Computed values

At the r²SCAN level, Sr2YbOsO6 (space group No. 14) shows an enthalpy of formation of -2.67 eV/atom.

At the r²SCAN level, ZrRu5Al4 (space group No. 123) shows an enthalpy of formation of -0.68 eV/atom.

According to r²SCAN+rVV10, NbP4S10Cl5 (space group No. 2) has an enthalpy of formation of -0.63 eV/atom.

According to r²SCAN+rVV10, AgMgSnSe4 (space group No. 74) has an enthalpy of formation of -0.55 eV/atom.

At the r²SCAN level, Au2PtIn (space group No. 123) shows an enthalpy of formation of -0.23 eV/atom.

At the r²SCAN level, Ti2CoPt2CuAl2 (space group P-4m2) shows an enthalpy of formation of -0.82 eV/atom.

According to r²SCAN+rVV10, C8H6FKO3 (space group P21/c) has an enthalpy of formation of -0.57 eV/atom.

According to r²SCAN, Nb6Mo5Al (space group No. 71) has an enthalpy of formation of -0.16 eV/atom.

At the r²SCAN level, Gd3Ni13B2 (space group No. 191) shows an enthalpy of formation of -0.38 eV/atom.

At the r²SCAN level, Cs3CaZn2F9 (space group P-3m1) shows an enthalpy of formation of -3.09 eV/atom.

According to r²SCAN+rVV10, Ba4Rh2AuZn (space group P-6m2) has an enthalpy of formation of -0.34 eV/atom.

At the r²SCAN level, KPbPdF6 (space group No. 74) shows an enthalpy of formation of -2.21 eV/atom.

At the r²SCAN level, Rb3Ca2BiO6 (space group No. 12) shows an enthalpy of formation of -2.01 eV/atom.

According to r²SCAN+rVV10, C12H34Cl2N4O2P2Pt (space group No. 2) has an enthalpy of formation of -0.34 eV/atom.

According to r²SCAN, Fe2RuZnN (space group P4/mmm) has an enthalpy of formation of -0.03 eV/atom.

According to r²SCAN, VNiRuGa (space group F-43m) has an enthalpy of formation of -0.38 eV/atom.

At the r²SCAN+rVV10 level, NiAuBi3 (space group No. 11) shows an enthalpy of formation of 0.01 eV/atom.

At the r²SCAN+U level, MgCrTi(PO4)3 (space group R3c) shows an enthalpy of formation of -2.74 eV/atom.

At the r²SCAN level, Sc3Ni7P4 (space group No. 12) shows an enthalpy of formation of -0.99 eV/atom.

According to r²SCAN, Ce2RuRh3P4 (space group No. 115) has an enthalpy of formation of -1.21 eV/atom.

According to r²SCAN, HfZrRh6 (space group No. 123) has an enthalpy of formation of -0.76 eV/atom.

According to r²SCAN, La2IrCu3 (space group No. 69) has an enthalpy of formation of -0.35 eV/atom.

According to r²SCAN, RbAl(SeO3)(SeO4) (space group No. 166) has an enthalpy of formation of -1.59 eV/atom.

At the r²SCAN level, La3RhGa3Sn2 (space group No. 189) shows an enthalpy of formation of -0.78 eV/atom.